When K3SbS3 (R3m) is calculated with DFT-PBEsol (remark: doubtful), the hole effective mass m_h* harmonically averaged over directions is 1.359 m₀.
When BaMgIn3 (I-4m2) is calculated with mBEEF, the calculated bandgap is 0.00 eV.
When Ca2Cu3 (Immm) is calculated with optB88-vdW, the density of electronic states g(E) within roughly 0.2 eV on either side of the Fermi level is 0.519 states/eV per atom.
We ran DFT (LDA) on Lu2RhNi (P4/mmm) (remark: doubtful) and found that its density of electronic states g(E) within roughly 0.2 eV on either side of the Fermi level is 0.479 states/eV per atom.
When In4AlP4Sb (Imm2) (under uniaxial strain of +1.5% in the [010] direction, other dimensions fixed) is calculated with DFT-r2SCAN, the E_strain is 2.157 meV atom⁻¹ and the σ (uniaxial, tension positive) is 1.732 GPa.
We ran r2SCAN+rVV10 on Mg3PtSi3Ge2 (P-62m) (on the lattice of Mg3PtGa3Ge2) and found that its density of electronic states g(E) within roughly 0.2 eV on either side of the Fermi level is 0.290 states/eV per atom.
When Ti4C2GeCd (P-6m2) is calculated with BEEF-vdW, the ΔH_f is -0.68 eV per atom.
When RuRh2Pt (I-4m2) (+1% strain applied along the [001] axis) is calculated with mBEEF, the atomic volume is 13.7 Å³/atom.
When CeAg2Ga (Fm-3m) is calculated with SevenNet-0 (machine-learned potential), the ΔH_f is -0.23 eV per atom.
When TiZrBi (I4/mmm) is calculated with DFT-HSE06, the density of electronic states g(E) within roughly 0.4 eV on either side of the Fermi level is 0.717 states/eV per atom.
When LaMnNbO6 (P312) is calculated with DFT-r2SCAN, the CBM effective mass is 3.79 m₀.
We ran DFT-PBEsol on K2AuLiS2 (C2/m) and found that its calculated bandgap is 1.91 eV.